compound	symmetry	case	theory	remark	formation energy per atom [eV atom⁻¹]	experiment
hexagonal Al6CoZn2	No. 189	-	HSE06	doubtful: it includes the strain energy of another functional's geometry	-0.1	-
orthorhombic MoSi2Ti3	No. 42	-	PBEsol	-	-0.7	-
TiZrAg	I4mm	-	LDA	-	-0.1	-
rhombohedral InSe2Y	No. 166	-	PET-OMAD-S (machine-learned potential)	-	-1.3	-
tetragonal NbPt4	No. 87	-	PET-OMat-S (machine-learned potential)	-	-0.5	-
CdHfO3	Cmcm	-	HSE06	-	-2.5	-
monoclinic Ba4ClF7	No. 6	-	mBEEF	-	-4.0	-
Ta2MoW5	P-4m2	-	r2SCAN	-	-0.1	-
orthorhombic GeMg2SiSr2	No. 26	-	PET-OMAD-S (machine-learned potential)	-	-0.5	-
scheelite-type BaWO4	I41/a	started as I41/a	LDA	-	-2.9	formation enthalpy -402 kcal/mol (298 K)
tetragonal Al5CoSc	No. 123	-	PBEsol	-	-0.5	-
tetragonal Al2CTe	No. 122	-	r2SCAN	-	-0.3	-
trigonal Au3KS2	No. 164	-	SevenNet-0 (machine-learned potential)	-	-0.5	-
BaLaNO	R3m	-	PBEsol	-	-2.0	-
TaWS3Se	P3m1	-	SCAN+rVV10	-	-0.9	-
trigonal Mo4STe7	No. 156	-	LDA	doubtful: it includes the strain energy of another functional's geometry	-0.3	-